Calculated properties

compound & symmetry & method & net magnetic moment μ [μB/atom] \\
\hline
B2NbNi2W & Pmc21, orthorhombic & PBE & 0.0 \\